Computed values

We ran r²SCAN on wurtzite GaN with Sc on 41.7% of the cation sites ((0001) film at -3% biaxial strain, one quasi-random Ga28Sc20N48 cell) (remark: not checked against measurements) and found that its ε⊥^S (static, E ⊥ c) is 10.55 and its κ33 (static, fixed strain) is 12.12.
When substitutional N on the O site in amorphous In-Zn-O (In:Zn = 1:1) is calculated with HSE (remark: a learned potential made the glass; not checked against measurements, and a related check on crystals missed), the standard deviation among sites of the thermodynamic charge transition level (+1/-1) is 0.24 eV and the width (standard deviation) of the distribution over sites of VBM-referenced (+1/-1) transition levels is 0.29 eV.
We ran HSE on an O atom (bonded to 3 Al at 1.76 to 1.95 Å; 2.6 Å from the defect's centre; 5.6 Å into the amorphous Al2O3 from the interface) at an O vacancy (charge 0; 4.5 Å into the amorphous Al2O3 from the interface) in a stack of Al2O3 on cation-terminated In0.5Ga0.5As(001) (remark: one small model of the interface; the alloy is an ordered stand-in) and found that its ground-state IAO charge of O is -0.89 e.
When a Ga atom (bonded to 4 O at 1.81 to 1.89 Å) in amorphous mixed oxide of indium, gallium and zinc in the atomic proportions 3:1:2 (defect-free, quenched sample 6) is calculated with HSE06 on r²SCAN geometries (remark: such values missed their lab check; a learned potential made the glass), the quadrupole interaction constant C_Q of the ⁷¹Ga nucleus is -17.0 MHz.
We ran scalar-relativistic LDA on an isolated pair of neutral Br and Lu atoms (lowest electronic state found, classical scattering by the repulsive part of the potential, by centre-of-mass energy) (remark: not checked against measurements) and found that its transport cross section at 100 eV is 4.85 Å², its transport cross section at 300 eV is 3.07 Å², its transport cross section at 1000 eV is 1.72 Å² and its transport cross section at 3000 eV is 0.961 Å².
When Cl(ads) on Mo3Si(110) (Si termination, C6H6 precoverage 3.0 nm⁻²) (2.03 nm² cell) is calculated with RPBE//rev-vdW-DF2 (remark: the same calculation in rev-vdW-DF2 missed its lab check on clean surfaces), the adsorption energy, with more negative values meaning stronger binding is -2.71 eV.
We ran PBEsol on r²SCAN+rVV10 geometries on a freestanding (111)-oriented HfO2 thin film 5 cation layers thick, cut from the ferroelectric orthorhombic Pca2_1 phase (polar axis c, with 1 × (F⁻ added on the positive face and H⁺ added on the negative face) per 45 Å² cell) (remark: not checked against measurements; sensitive to the arrangement of H) and found that its vacuum level (VL) offset of the +P face with respect to the −P face is 1.36 eV.
We ran r²SCAN with half a core hole on an O atom (neighbours Zn at 1.91 Å (which has 4 O), Zn at 1.98 Å (3 O), In at 2.11 Å (6 O)) in amorphous mixed oxide of indium, gallium and zinc in the atomic proportions 2:2:1 (defect-free, quenched sample 3, 1 eV broadening, energy scale calibrated to ZnO's measured peak) (remark: such values missed their lab check; a learned potential made the glass) and found that its rising-edge energy at 0.25 Mb in the O K-edge absorption spectrum is 531.29 eV, its O K-edge XAS centroid (528–548 eV) is 538.51 eV, its E_peak (O K-edge XAS, peak 1 of 3) is 533.2 eV, its O K-edge photoabsorption peak location (no. 2 of 3) is 538.1 eV and its oxygen K-edge NEXAFS peak position (3rd peak out of 3) is 543.5 eV.